Calculated properties

| formula | system | theory | bond distance of the new Ge–H bond in the final state [Å] |
|---|---|---|---|
| Ge(110), with one F on each top Ge atom | etch step H(g) → H (on its neighbour Ge), with the surface's Ge-Ge parted (the first reaction of H• near the Ge-Ge chain bond of (*Ge)(*GeF)2GeF), 1.36 nm² cell | r²SCAN+rVV10 | 1.52 |